Calculated properties

formula & space group & system & functional & remark & ionization energy [eV] & experiment \\
\hline
Ge₂N₂O & No. 36 & (010) facet, d_slab = 8.8 Å & DFT-LDA & - & 6.9 & - \\
In₃P₂Sb & No. 119 & (100) facet, d_slab = 8.6 Å & GGA-PBEsol & - & 4.7 & - \\
AgCuGeSe₃ & No. 8 & (010) facet, d_slab = 8.2 Å & PBE+D3 & - & 5.1 & - \\
Sn₅S₇Se₃ & No. 8 & 2D form, number of layers: 1 & PBE+D3(BJ) & doubtful & 6.2 & - \\
4H-SnS₂ & - & 2D form, 2-layer slab & r2SCAN+D3(BJ) & - & 7.0 & SnS2 (P-3m1): ionisation energy = 6.44 eV (single crystal, 300 K, slight surface contamination, possible band bending, XPS) \\
Y₂ScAlO₆ & No. 187 & (112̄0) facet, d_slab = 3.5 Å & r²SCAN & - & 6.1 & - \\
ScInN₂ & No. 12 & (010) facet, d_slab = 6.5 Å & r²SCAN & - & 4.5 & - \\
CdZn₄SSe₄ & No. 44 & (100) facet, d_slab = 6.1 Å & GGA-PBE & - & 5.8 & - \\
In₃AlGa₂S₃Se₃ & - & 2D form & DFT-LDA & doubtful & 6.0 & - \\
Sb₄SSe₃Te₂ & No. 8 & 2D form, number of layers: 1 & r2SCAN+D3(BJ) & doubtful & 5.8 & - \\
NaAlGe & P4/nmm & (100) surface, 4.2 Å film & GGA-PBEsol & - & 3.1 & - \\
Sn3SSe5 & Cm & sheet, 2 layers & r2SCAN+rVV10 & doubtful & 6.3 & - \\
Bi₃SbSeTe₅ & No. 8 & 2D form, 2-layer slab & DFT-LDA & doubtful & 5.5 & - \\
wurtzite CdTe & P63mc & (10-10) surface, 8.1 Å film & AM05 & - & 5.4 & CdTe (phase not stated): ionisation energy = 5.78 eV (photothreshold) \\
Ga4AlP5 & - & (100) film, about 9 Å thick ({310} on the underlying cubic axes) & RPBE+D3+SOC & - & 4.6 & - \\
Al2TeSe & R3m & sheet, 1 layer & HSE03 & doubtful & 5.5 & - \\
Sn₂SSe & No. 31 & (100) facet, d_slab = 8.2 Å & GGA-PBE & - & 5.1 & - \\
HfO₂ & No. 18 & (010) facet, d_slab = 7.7 Å & GGA-PBEsol & - & 3.8 & - \\
CdAs & No. 61 & (001) facet, d_slab = 8.2 Å & GGA-PBE & - & 4.5 & - \\
Cd2ZnSTe2 & P3m1 & (11-20) surface, 8.6 Å film & GGA-PBEsol & - & 5.4 & - \\
B₃NP₂ & No. 44 & (100) facet, d_slab = 9.0 Å & HSE06@PBE & - & 6.1 & - \\
Ga4AlAs4Sb & Cm & (010) surface, 6.1 Å film & r2SCAN+rVV10 & - & 5.2 & - \\
wurtzite MgTe & P63mc & (11-20) surface, 4.6 Å film & DFT-LDA & - & 6.1 & - \\
SnBeS₂ & No. 8 & 2D form, 3-layer slab & HSE06@PBE & doubtful & 6.4 & - \\
Hf3As2S3 & P-62m & (10-10) surface, 6.2 Å film & GGA-PBE & - & 3.6 & - \\
AsP & C2 & sheet, 1 layer & PBE+rVV10L & - & 4.6 & - \\
Mg₃ZnO₄ & No. 123 & (110) facet, d_slab = 10.6 Å & GGA-PBEsol & - & 4.8 & - \\
2H-WSSe & - & 2D form, number of layers: 1 & GGA-PBE & doubtful & 5.8 & - \\
ZrSiC₂ & No. 160 & (112̄0) facet, d_slab = 9.9 Å & GGA-PBE & - & 3.6 & - \\
BiSbTe₃ & No. 12 & 2D form, number of layers: 1 & r2SCAN+D3(BJ) & - & 5.3 & - \\
TiGeO4 & Cmmm & (010) surface, 9.6 Å film & HSE & - & 8.6 & - \\
HfZrO₄ & No. 12 & (100) facet, d_slab = 11.8 Å & GGA-PBE & doubtful: the cell's symmetry or starting geometry may have kept it from a lower structure & 6.8 & - \\